Computed values

HSE predicts that the point defect Oᵢ in 4H-silicon carbide (P6₃mc) (4H polytype, charge +1, spin 1/2, about Cs symmetry, nucleus: C with 4 Si at 1.86 to 1.93 Å, 3.07 Å from the atom with the most spin, mean of 2 alike) has a smallest-magnitude principal component of the carbon-13 HFC tensor of 5.27 MHz, a ¹³C hyperfine principal value A_2 (intermediate in magnitude) of 5.38 MHz, a largest-magnitude principal value of the ¹³C hyperfine tensor of 10.8 MHz and a core spin-polarisation contribution to the ¹³C Fermi contact term of -1.32 MHz.